Calculated properties

Compound & System & Functional & Remark & Result \\
\hline
gaseous Mo(CNMe) & name: (methyl isocyanide)molybdenum & ωB97X-D3(BJ) & a ground state's spin is unsure & centre-to-ligand Mo–C distance 1.919 Å \\
product complex of the gas-phase silylation Mo(CH2CHCH2)Cp(CO)2 + SiH4 → Mo(CH2CHCH2)(SiH3)(CO)2 + CpH & multiplicity = 1 & ωB97X-D3(BJ) & - & Mo–C distance (bond broken in the reaction) 2.22 Å; Mo-C MBO (bond broken on reaction) 2.31; H–Si distance (bond broken in the reaction) 3.50 Å; H-Si MBO (bond broken on reaction) 0.00; r(Mo–Si) for the bond made in the reaction 2.54 Å; molybdenum-silicon bond order from Mayer analysis for the bond that the reaction forms 0.69 \\
transition state of the gas-phase protolysis MoH2Cp2 + N2H4 → MoH2(NH2NH)Cp + CpH & singlet reaction channel & ωB97X-D3(BJ) & - & breaking Mo–C bond length 2.83 Å; bond order (Mayer) of the Mo–C bond undergoing cleavage 0.44; breaking H–N bond length 1.37 Å; bond order (Mayer) of the H–N bond undergoing cleavage 0.33; r(Mo–N) for the bond being formed 2.06 Å; Mayer bond order of the developing molybdenum–nitrogen bond 1.11 \\
transition state of the gas-phase protolysis Mo(CH2CHCH2)Cp(CO)2 + HCl → MoCpCl(CO)2 + CH3CHCH2 & reaction step 2 of 2 on the singlet potential energy surface & ωB97X-D3(BJ) & - & Mo–C distance (bond broken in the reaction) 2.17 Å; Mo-C MBO (bond broken on reaction) 1.57; H–Cl distance (bond broken in the reaction) 2.27 Å; H-Cl MBO (bond broken on reaction) 0.15; r(Mo–Cl) for the bond made in the reaction 3.48 Å; molybdenum-chlorine bond order from Mayer analysis for the bond that the reaction forms 0.16 \\
gaseous Mo(CO)(NO)⁺ & triplet, cation of: carbonyl(nitrosyl)molybdenum & ωB97X-D3(BJ) & - & distance between the molybdenum and carbon atoms 2.077 Å; distance between the molybdenum and nitrogen atoms 1.774 Å; C–Mo–N interatomic angle 87 degrees \\
transition state of the gas-phase ligand exchange MoH2Cp2 + AlCl3 → MoH2CpCl + AlCpCl2 & reaction step 2 of 2 on the singlet potential energy surface & ωB97X-D3(BJ) & - & Mo–C distance (bond broken in the reaction) 3.83 Å; Mo-C MBO (bond broken on reaction) 0.05; Al–Cl distance (bond broken in the reaction) 2.21 Å; Al-Cl MBO (bond broken on reaction) 0.75; r(Mo–Cl) for the bond made in the reaction 2.47 Å; molybdenum-chlorine bond order from Mayer analysis for the bond that the reaction forms 0.56 \\
gaseous MoPhF5 & - & PBE0-D3(BJ) & - & r(Mo-C) between the central atom and the ligand 2.106 Å; min. d(Mo-F) (central atom–ligand) 1.834 Å; longest center-to-ligand Mo-F distance 1.844 Å; q(Mo) of the central atom, IAO 2.17 e; net Bader charge on the Mo center 2.96 e \\
gaseous [MoEt4]2 & - & PBE0-D3(BJ) & a ground state's spin is unsure & r(Mo-C) between the central atom and the ligand 2.097 Å; q(Mo) of the central atom, IAO 1.09 e; net Bader charge on the Mo center 1.54 e; intramolecular distance between the two central atoms 4.711 Å \\
gas-phase ligand exchange Mo(CH2CHCH2)Cp(CO)2 + AlCl3 → Mo(CH2CHCH2)Cl(CO)2 + AlCpCl2 & - & ωB97X-D3(BJ) & - & reacting Mo-C bond length in reactant 1 2.29 Å; Mayer's bond order for the reacting molybdenum-carbon bond in the first-listed reactant 1.94; first reactant's Hirshfeld charge on molybdenum 0.38 e; d(Al–Cl) of the reacting bond in the second reactant 2.07 Å; Al–Cl Mayer bond order in the second reactant (reacting bond) 1.27; q_Hirshfeld(Al) in reactant 2 0.54 e \\
transition state of the gas-phase silylation Mo(CH2CHCH2)Cp(CO)2 + SiH4 → Mo(CH2CHCH2)(SiH3)(CO)2 + CpH & singlet reaction channel & ωB97X-D3(BJ) & - & breaking Mo–C bond length 2.21 Å; bond order (Mayer) of the Mo–C bond undergoing cleavage 1.46; breaking H–Si bond length 2.03 Å; bond order (Mayer) of the H–Si bond undergoing cleavage 0.24; r(Mo–Si) for the bond being formed 2.58 Å; Mayer bond order of the developing molybdenum–silicon bond 0.69 \\
gaseous Mo(CO)(NO)⁻ & singlet, anion of: carbonyl(nitrosyl)molybdenum & ωB97X-D3(BJ) & - & distance between the molybdenum and carbon atoms 1.898 Å; distance between the molybdenum and nitrogen atoms 1.734 Å; C–Mo–N interatomic angle 87 degrees \\
gas-phase reaction MoH2Cp2 + SiCl(OSiH3)3 → MoH2CpCl + Si(OSiH3)3(cyclo[CHCHCHCHCH]) & second reactant: a molecular model of a chloride; surface modeled: silica & ωB97X-D3(BJ) & - & reacting Mo-C bond length in reactant 1 2.22 Å; Mayer's bond order for the reacting molybdenum-carbon bond in the first-listed reactant 2.41; first reactant's Hirshfeld charge on molybdenum 0.35 e; d(Si–Cl) of the reacting bond in the second reactant 2.06 Å; Si–Cl Mayer bond order in the second reactant (reacting bond) 1.12; Hirshfeld charge q(Si) at the reaction centre of the second reactant 0.57 e \\
gaseous Mo(CO) & name: carbonylmolybdenum & ωB97X-D3(BJ) & - & distance between the molybdenum and carbon atoms 1.933 Å \\
gaseous Mo(CO)2(PF3)⁺ & doublet, cation of: dicarbonyl(trifluorophosphine)molybdenum & ωB97X-D3(BJ) & - & centre-to-ligand Mo–C distance 1.984 Å; distance between the molybdenum and phosphorus atoms 2.278 Å; ∠C–Mo–C 95 degrees; C–Mo–P interatomic angle 81 degrees \\
the reactant complex of the gas-phase reaction Mo(MeCp)(CO)2(NO) + Si(OH)(NH2)3 → Mo(OSi(NH2)3)(CO)2(NO) + MeCpH & singlet; second reactant: a molecular model of a silanol on nitride; surface modeled: silicon nitride; MeCpH: 1-methylcyclopentadiene & ωB97X-D3(BJ) & - & Mo–C distance (bond broken in the reaction) 2.34 Å; Mo-C MBO (bond broken on reaction) 1.84; H–O distance (bond broken in the reaction) 0.97 Å; H-O MBO (bond broken on reaction) 0.90; r(Mo–O) for the bond made in the reaction 3.73 Å; molybdenum-oxygen bond order from Mayer analysis for the bond that the reaction forms 0.00 \\
gaseous Mo(CO)(NH3)⁺ & sextet, cation of: ammine(carbonyl)molybdenum & ωB97X-D3(BJ) & - & distance between the molybdenum and carbon atoms 2.183 Å; distance between the molybdenum and nitrogen atoms 2.266 Å; C–Mo–N interatomic angle 180 degrees \\
the gas-phase protolysis Mo(CH2CHCH2)Cp(CO)2 + HCl → Mo(CH2CHCH2)Cl(CO)2 + CpH & - & ωB97X-D3(BJ) & - & reacting Mo-C bond length in reactant 1 2.29 Å; Mayer's bond order for the reacting molybdenum-carbon bond in the first-listed reactant 1.94; first reactant's Hirshfeld charge on molybdenum 0.38 e; d(H–Cl) of the reacting bond in the second reactant 1.28 Å; H–Cl Mayer bond order in the second reactant (reacting bond) 0.99 \\
gas-phase ligand exchange MoH2Cp2 + Al(CH3)3 → MoH(CH3)Cp2 + AlH(CH3)2 & - & ωB97X-D3(BJ) & - & Mo-C distance (new bond, first product) 2.23 Å; Mayer bond order of the new Mo-C bond in the first product 0.96; q_Hirshfeld(Mo) in product 1 0.42 e; d(Al–H) of the new bond in the second product 1.59 Å; Mayer bond order of the second product's new aluminum–hydrogen bond 0.94; net charge on Al in the second product from Hirshfeld population analysis 0.55 e \\
gaseous Mo(CO)2⁻ & doublet, anion of: dicarbonylmolybdenum & ωB97X-D3(BJ) & - & centre-to-ligand Mo–C distance 1.862 Å; ∠C–Mo–C 83 degrees \\
gas-phase ligand exchange between MoO2Br2 and Al(CH3)3 to form MoO2(CH3)Br and Al(CH3)2Br & - & ωB97X-D3(BJ) & - & Mo-C distance (new bond, first product) 2.09 Å; Mayer bond order of the new Mo-C bond in the first product 1.07; q_Hirshfeld(Mo) in product 1 0.86 e; d(Al–Br) of the new bond in the second product 2.27 Å; Mayer bond order of the second product's new aluminum–bromine bond 1.12; net charge on Al in the second product from Hirshfeld population analysis 0.55 e \\
gaseous MoMeF2⁻ & quintet, anion of: difluoro(methyl)molybdenum & ωB97X-D3(BJ) & - & distance between the molybdenum and carbon atoms 2.168 Å; minimum Mo–F distance between central atom and ligand 2.025 Å; longest centre–ligand distance r_max(Mo–F) 2.035 Å; smallest angle subtended at molybdenum by its carbon and fluorine neighbours 90 degrees; largest angle subtended at Mo by C and F 118 degrees; ∠F–Mo–F 152 degrees \\
gaseous Mo(CF3)Cl5⁻ & doublet, anion of: pentachloro(trifluoromethyl)molybdenum & ωB97X-D3(BJ) & - & distance between the molybdenum and carbon atoms 2.210 Å; minimum Mo–Cl distance between central atom and ligand 2.286 Å; longest centre–ligand distance r_max(Mo–Cl) 2.398 Å; smallest angle subtended at molybdenum by its carbon and chlorine neighbours 74 degrees; largest angle subtended at Mo by C and Cl 153 degrees; smallest Cl–Mo–Cl valence angle 80 degrees \\
transition state of the gas-phase protolysis MoH2Cp2 + HI → MoH2CpI + CpH & singlet reaction channel & ωB97X-D3(BJ) & - & breaking Mo–C bond length 2.19 Å; bond order (Mayer) of the Mo–C bond undergoing cleavage 2.51; breaking H–I bond length 2.54 Å; bond order (Mayer) of the H–I bond undergoing cleavage 0.14; r(Mo–I) for the bond being formed 3.75 Å; Mayer bond order of the developing molybdenum–iodine bond 0.24 \\
gaseous Mo(CO)3 & name: tricarbonylmolybdenum & ωB97X-D3(BJ) & - & centre-to-ligand Mo–C distance 1.908 Å; ∠C–Mo–C 86 degrees \\
gas-phase ligand exchange between MoO2Br2 and Zn(C2H5)2 to form MoO2(C2H5)Br and Zn(C2H5)Br & - & ωB97X-D3(BJ) & - & Mo-C distance (new bond, first product) 2.09 Å; Mayer bond order of the new Mo-C bond in the first product 1.03; q_Hirshfeld(Mo) in product 1 0.85 e; d(Zn–Br) of the new bond in the second product 2.24 Å; Mayer bond order of the second product's new zinc–bromine bond 1.04; net charge on Zn in the second product from Hirshfeld population analysis 0.48 e \\
gas-phase protolysis Mo(CH2CHCH2)Cp(CO)2 + HI → MoCpI(CO)2 + CH3CHCH2 & - & ωB97X-D3(BJ) & - & reacting Mo-C bond length in reactant 1 2.20 Å; Mayer's bond order for the reacting molybdenum-carbon bond in the first-listed reactant 1.98; first reactant's Hirshfeld charge on molybdenum 0.38 e; d(H–I) of the reacting bond in the second reactant 1.61 Å; H–I Mayer bond order in the second reactant (reacting bond) 0.99 \\
gaseous Mo(C6H6)2 & - & PBE0-D3(BJ) & - & r(Mo-C) between the central atom and the ligand 2.266 Å; q(Mo) of the central atom, IAO 0.38 e; net Bader charge on the Mo center 0.94 e \\
transition state of the gas-phase ligand exchange MoH2Cp2 + AlH3 → MoH3Cp + AlH2Cp & reaction step 2 of 2 on the singlet potential energy surface & ωB97X-D3(BJ) & - & Mo–C distance (bond broken in the reaction) 2.23 Å; Mo-C MBO (bond broken on reaction) 2.44; Al–H distance (bond broken in the reaction) 1.92 Å; Al-H MBO (bond broken on reaction) 0.24; r(Mo–H) for the bond made in the reaction 1.69 Å; molybdenum-hydrogen bond order from Mayer analysis for the bond that the reaction forms 0.66 \\
gaseous Mo(CO)2(NO) & name: dicarbonyl(nitrosyl)molybdenum & ωB97X-D3(BJ) & - & centre-to-ligand Mo–C distance 1.938 Å; distance between the molybdenum and nitrogen atoms 1.792 Å; ∠C–Mo–C 84 degrees; smallest angle subtended at molybdenum by its carbon and nitrogen neighbours 91 degrees; largest angle subtended at Mo by C and N 98 degrees \\
gaseous Mo(CO)(NH3) & name: ammine(carbonyl)molybdenum & ωB97X-D3(BJ) & - & distance between the molybdenum and carbon atoms 1.968 Å; distance between the molybdenum and nitrogen atoms 2.334 Å; C–Mo–N interatomic angle 180 degrees \\
transition state of the gas-phase reaction Mo(MeCp)(CO)2(NO) + C6H5OH → Mo(OC6H5)(CO)2(NO) + MeCpH & singlet path; second reactant: a molecular model of a phenolic hydroxyl; surface modeled: an oxidised carbon mask, or a resist; MeCpH: 1-methylcyclopentadiene & ωB97X-D3(BJ) & - & breaking Mo–C bond length 2.47 Å; bond order (Mayer) of the Mo–C bond undergoing cleavage 0.89; breaking H–O bond length 1.29 Å; bond order (Mayer) of the H–O bond undergoing cleavage 0.31; r(Mo–O) for the bond being formed 2.13 Å; Mayer bond order of the developing molybdenum–oxygen bond 0.37 \\
gaseous Mo(CO)(N2)⁺ & sextet, cation of: carbonyl(dinitrogen)molybdenum & ωB97X-D3(BJ) & - & distance between the molybdenum and carbon atoms 2.205 Å; centre-to-ligand Mo–N distance 2.270 Å; C–Mo–N interatomic angle 180 degrees \\